Calculated properties

scandium–copper neutral-atom pair in isolation, lowest-energy state found, with respect to the isolated atoms by scalar-relativistic r²SCAN (remark: not checked against measurements) => V(r = 0.5 Å) 1098.9 eV, V(r = 0.6 Å) 566.4 eV, V(r = 0.7 Å) 313.7 eV, V(r = 0.8 Å) 185.6 eV, V(r = 0.9 Å) 114.4 eV, V(r = 1 Å) 71.22 eV